Computed values

## monoclinic Ni6Co2Ti3Sc [Cm, monoclinic]
SevenNet-l3i5 (machine-learned potential) results
volume: 12.6 Å³ per atom

## zircon (ZrSiO4), Hf(Zr), 1 out of 8
DFT (r2SCAN) results
lattice constant a: 6.618 Å
lattice constant c: 5.987 Å
mean distance from the doped site to its 8 nearest neighbours: 2.194 Å
change in volume per atom: -0.193 %

## tetragonal CuTiHf [P4/nmm, tetragonal], (001) surface, t_film = 10.6 Å
HSEsol results
remark: doubtful: it includes the strain energy of another functional's geometry
surface energy: 2.88 J/m²

## tetragonal NaH3ZnO3 [P42bc, tetragonal], (110) surface, t_film = 7.6 Å
DFT (PBEsol) results
electron affinity: 3.02 eV